First-principles data

r²SCAN predicts that dolomite calcium magnesium carbonate (calculated at 600 K) has a lattice thermal conductivity (a) of 3.7 W/(m K), a lattice thermal conductivity (b) of 3.7 W/(m K) and a lattice thermal conductivity (c) of 3.0 W/(m K).
r²SCAN gives Sc5Si3 (space group P63/mcm) a mean on site force constant (Sc) of 115 N/m and a mean on site force constant (Si) of 119 N/m.
r²SCAN gives CuGePS (space group R3m, No. 160) a highest mode slope of 5.1 cm-1/GPa, a highest mode Gruneisen parameter of 1.08, a least Gruneisen parameter of modes from 50 cm-1 of -0.8 and a bulk modulus of 86 GPa.
r2SCAN + spin-orbit coupling gives holes in AgCd2GaO4 (space group I-42m) (remark: The undoped crystal's own electrons and holes change the coefficient by 10 μV/K or more up to 10²⁰ per cm³ at 300 K, up to 10²¹ at 600 K and up to 10²¹ at 900 K, and the second set's often at heavier doping and lower temperature too. Those values, of which some even have their sign reversed, hang on the overlap, and on giving electrons and holes the same relaxation time. r2SCAN can close a real gap. HSE06 gives these bands a gap of 1.07 eV) a highest power factor over relaxation time (300 K) of 25 ×10¹⁰ W/(m K² s), a highest power factor over relaxation time (600 K) of 29 ×10¹⁰ W/(m K² s) and a highest power factor over relaxation time (900 K) of 17 ×10¹⁰ W/(m K² s).
r2SCAN+U predicts that CoBa2B6O12 (space group R-3, No. 148) has a mean on site force constant (Ba) of 98 N/m, a mean on site force constant (Co) of 150 N/m, a mean on site force constant (B) of 651 N/m and a mean on site force constant (O) of 394 N/m.
HSE06 + spin-orbit coupling predicts that WMoS4 (space group Cmm2) has a undoped conductivity over relaxation time (a, 900 K) of 0.0010 ×10¹⁸ per Ω m s, a undoped conductivity over relaxation time (b, 900 K) of 0.00063 ×10¹⁸ per Ω m s and a undoped conductivity over relaxation time (c, 900 K) of 0.00093 ×10¹⁸ per Ω m s.
r²SCAN predicts that Nb3Si(PO4)6 (space group R3) (remark: has imaginary modes) has a most imaginary phonon frequency of -267 cm-1.
r2SCAN+rVV10 gives wurtzite copper iodide a vibrational free energy (50 K) of 18 meV/atom, a vibrational free energy (100 K) of 10 meV/atom, a vibrational free energy (200 K) of -19 meV/atom, a vibrational free energy (298 K) of -61 meV/atom, a vibrational free energy (600 K) of -232 meV/atom and a vibrational free energy (1000 K) of -519 meV/atom.
r²SCAN predicts that ScLaS3 (space group Pnma, No. 62) (calculated at 600 K) has a median free path (heat carriers) of 12 nm, a median speed (heat carriers) of 2.5 km/s and a median lifetime (heat carriers) of 5.5 ps.
PBEsol + spin-orbit coupling predicts that GaHf2 (space group I4/mcm, No. 140) has a plasma energy of 4.1 eV, a root mean square Fermi speed of 0.38 ×10⁶ m/s, a states of both spins at Fermi level of 0.85 per eV per atom, an electron phonon coupling lambda of 0.50, a transport electron phonon coupling of 0.53 and a phonon energy below which half of the transport coupling lies of 12 meV.
r2SCAN+rVV10 gives alpha-germanium telluride an isochoric specific heat at 298 K of 0.243 J/(g K).
r2SCAN+rVV10 and r2SCAN gives HgAg2SiTeS3 (space group Cm, No. 8) (remark: signs depend on the cell's orientation) a piezoelectric strain coefficient (d11) of -5.0 pC/N, a piezoelectric strain coefficient (d12) of 4.0 pC/N, a piezoelectric strain coefficient (d13) of 4.7 pC/N, a piezoelectric strain coefficient (d15) of 21.1 pC/N, a piezoelectric strain coefficient (d24) of -28.1 pC/N and a piezoelectric strain coefficient (d26) of 5.7 pC/N.